DFT results

HSE06 ΔSCF on r²SCAN+rVV10 geometries predicts that an N atom (in C4H11NSi; bonded to 2 C and Si; accepting an H bond from O) of the adsorbed product of the step O-SiH2(NEt2)* + H → O-SiH(NEt2)* + H2 (earlier: SiH2(NEt2)2 binds at O-H and loses NEt2 as HNEt2) on OH-terminated α-cristobalite SiO2(101) bearing 4.9 single Si–OH groups per square nanometer (surface coverage 0.61 nm⁻²) (remark: not checked against measurements; the product may have lower forms) has a core-level N 1s binding-energy shift (relative to N bonded to 2 C and Si in gaseous SiH2(NEt2)2) of 0.84 eV.

PBEsol ΔSCF on r²SCAN geometries gives the Si_Hf-N_O complex in HfZrO4 (HZO) (space group Pc) (polar orthorhombic phase, Hf and Zr in alternate (001) planes, charge -1, on the O site with 2 Hf at 2.12 to 2.24 Å and 2 Zr at 2.15 to 2.26 Å, atom: N with 1 Si at 1.67 Å, 2 Zr at 2.21 to 2.27 Å and 1 Hf at 2.23 Å, part of the defect) (remark: such values missed their lab check) a core-level N 1s binding-energy shift (relative to N on O's site at charge -1) of 0.72 eV.

r²SCAN ΔSCF on r²SCAN+rVV10 geometries gives an N atom (bonded to 2 C, and to 2 W of the surface) of intact adsorbed imidazole on bare W(110) (coverage 0.88 per nm²) (remark: not checked against measurements) a core-level N 1s binding-energy shift (relative to N bonded to 2 C in gaseous imidazole, after adding the adsorbate-free surface's work function) of -0.85 eV, an initial-state part of the N 1s shift (relative to N bonded to 2 C in gaseous imidazole, after adding the adsorbate-free surface's work function) of 2.82 eV and a final-state (screening) part of the N 1s shift (relative to N bonded to 2 C in gaseous imidazole, after adding the adsorbate-free surface's work function) of -3.67 eV.

r²SCAN ΔSCF gives the Si_As-N_As complex in cubic gallium(III) arsenide (charge -1, atom: N with 4 Ga at 2.05 to 2.10 Å, part of the defect) (remark: such values missed their lab check; one k-point can split like atoms by about 0.3 eV) a core-level N 1s binding-energy shift (relative to N on As's site at charge 0) of -0.28 eV, an initial-state part of the N 1s shift (relative to N on As's site at charge 0) of -0.28 eV and a final-state (screening) part of the N 1s shift (relative to N on As's site at charge 0) of 0.00 eV.

r²SCAN ΔSCF gives the N_i defect in monoclinic zirconium dioxide (space group P21/c) (charge +1, atom: N with 2 O at 1.46 to 1.51 Å and 2 Zr at 2.16 to 2.47 Å, part of the defect) (remark: such values missed their lab check) a core-level N 1s binding-energy shift (relative to N on O's site at charge -1) of 5.39 eV, an initial-state part of the N 1s shift (relative to N on O's site at charge -1) of 4.72 eV and a final-state (screening) part of the N 1s shift (relative to N on O's site at charge -1) of 0.67 eV.

RPBE ΔSCF on r²SCAN+rVV10 geometries predicts that an N atom (in C8H24N4Ta; bonded to 2 C and Ta, and to Ru of the surface; N-C 1.46 to 1.47 Å, N-Ta 2.08 Å, N-surface Ru 2.25 Å) of reacted Ta(NMe2)5 (split into C8H24N4Ta (on Ru) and C2H6N (on Ru)) on bare Ru(0001) slab (surface coverage 0.99 nm⁻²) (remark: not checked against measurements; other products may be lower) has a core-level N 1s binding-energy shift (relative to N bonded to 2 C and Ta in gaseous Ta(NMe2)5, the mean over its unlike such atoms, after adding the adsorbate-free surface's work function) of 1.01 eV.

RPBE ΔSCF on r²SCAN+rVV10 geometries predicts that an N atom (bonded to 2 C and Si, and to Rh of the surface; one of 2 alike) of intact adsorbed SiH(NMe2)3 on bare Rh(111) slab (surface coverage 1.01 nm⁻²) (remark: not checked against measurements; partly dissociated, with a bond stretched by over 18%; at best metastable, as a reacted form is lower) has a core-level N 1s binding-energy shift (relative to N bonded to 2 C and Si in gaseous SiH(NMe2)3, after adding the adsorbate-free surface's work function) of -0.47 eV.

r²SCAN ΔSCF predicts that the O_N defect in wurtzite aluminum nitride (space group P63mc) (charge +1, atom: N with 4 Al at 1.87 to 1.91 Å, 3.1 Å from the defect) (remark: such values missed their lab check) has a core-level N 1s binding-energy shift (relative to the perfect crystal) of 0.60 eV, an initial-state part of the N 1s shift (relative to the perfect crystal) of 0.60 eV and a final-state (screening) part of the N 1s shift (relative to the perfect crystal) of 0.00 eV.

HSE06 ΔSCF on r²SCAN+rVV10 geometries predicts that an N atom (in C10H31N5Ta; bonded to 2 C and Ta; one of 4 alike) of reacted Ta(NMe2)5 (turned into C10H31N5Ta (with H from the slab, on O)) on am-Al2O3 with a surface OH concentration of 7.2 per nm² (surface coverage 0.45 nm⁻²) (remark: not checked against measurements; one small patch, and a learned potential made the glass; the surface is metastable, as it has a lower form; other products may be lower) has a core-level N 1s binding-energy shift (relative to N bonded to 2 C and Ta in gaseous Ta(NMe2)5, the mean over its unlike such atoms) of 0.04 eV.

PBEsol ΔSCF on HSE06 geometries predicts that an N atom (bonded to 1 H at 1.01 Å, 1 Al at 1.89 Å and 2 Ga at 1.93 to 1.95 Å; 1.0 Å into the Al0.25Ga0.75N from the interface at the N face (000-1) of Al0.25Ga0.75N) in a stack of Si3N4 on polar Al0.25Ga0.75N surfaces (remark: atoms' shifts narrowly missed their lab check; one small model of the interface) has a core-level N 1s binding-energy shift (relative to the mean line inside the Al0.25Ga0.75N) of 0.75 eV, an initial-state part of the N 1s shift (relative to the mean line inside the Al0.25Ga0.75N) of 0.28 eV and a final-state (screening) part of the N 1s shift (relative to the mean line inside the Al0.25Ga0.75N) of 0.47 eV.

r²SCAN ΔSCF on r²SCAN+rVV10 geometries gives an N atom (in C6H18HfN3O3; bonded to 2 C and Hf) of the adsorbed product of the step O-Hf(NMe2)3* + O3 → O-Hf(NMe2)2(NMeCH2-OOOH)* (earlier: Hf(NMe2)4 binds at O-H and loses NMe2 as HNMe2) on hydroxylated monoclinic HfO2(-111), with 2.3 terminal OH and 2.3 bridging OH per nm² (coverage 0.76 per nm²) (remark: not checked against measurements; the product may have lower forms) a core-level N 1s binding-energy shift (relative to N bonded to 2 C and Hf in gaseous Hf(NMe2)4) of -0.60 eV, an initial-state part of the N 1s shift (relative to N bonded to 2 C and Hf in gaseous Hf(NMe2)4) of 0.33 eV and a final-state (screening) part of the N 1s shift (relative to N bonded to 2 C and Hf in gaseous Hf(NMe2)4) of -0.93 eV.

RPBE ΔSCF on r²SCAN+rVV10 geometries predicts that an N atom (bonded to 2 H, and to Si of the surface) of intact adsorbed NH2 on pristine (010) facet of Pnma NiSi (smallest lattice constant b) (surface coverage 0.89 nm⁻²) (remark: not checked against measurements; the thin slab distorts; the surface is metastable, as it has a lower form) has a core-level N 1s binding-energy shift (relative to N bonded to 3 H in gaseous NH3, after adding the adsorbate-free surface's work function) of -3.08 eV.

PBEsol ΔSCF on r²SCAN geometries predicts that the H_i-Vac_N complex in β-silicon nitride (charge -2, on the N site with 3 Si at 1.73 to 1.74 Å, atom: N with 3 Si at 1.69 to 1.95 Å, 2.5 Å from the defect) (remark: such values missed their lab check) has a core-level N 1s binding-energy shift (relative to the same site in the perfect crystal) of -2.01 eV and a core-level N 1s binding-energy shift (relative to the mean over N's sites in the perfect crystal) of -1.92 eV.

PBEsol ΔSCF on r²SCAN+rVV10 geometries gives an N atom (bonded to 2 C and Hf) of intact adsorbed Hf(NMe2)4 on bare TiN(100) (coverage 0.86 per nm²) (remark: not checked against measurements; the hole is probably overscreened in this small cell; a charge-transfer final state, so the main line may lie higher) a core-level N 1s binding-energy shift (relative to N bonded to 2 C and Hf in gaseous Hf(NMe2)4, after adding the adsorbate-free surface's work function) of -1.26 eV.

HSE06 ΔSCF on r²SCAN+rVV10 geometries gives an N atom (in C10H31N5Ta; bonded to 2 C and Ta; one of 3 alike) of reacted Ta(NMe2)5 (turned into C10H31N5Ta (with H from the slab, on Ga and O)) on am-InGaZnO4 with a surface OH concentration of 6.9 per nm² (surface coverage 0.86 nm⁻²) (remark: not checked against measurements; one small patch, and a learned potential made the glass; the surface is metastable, as it has a lower form; other products may be lower) a core-level N 1s binding-energy shift (relative to N bonded to 2 C and Ta in gaseous Ta(NMe2)5, the mean over its unlike such atoms) of 0.13 eV.

HSE06 ΔSCF on r²SCAN geometries gives B on N's site in BN (space group F-43m) (charge +2, atom: N with 4 B at 1.49 to 1.64 Å, 2.5 Å from the defect) (remark: such values missed their lab check) a core-level N 1s binding-energy shift (relative to the perfect crystal) of 1.60 eV.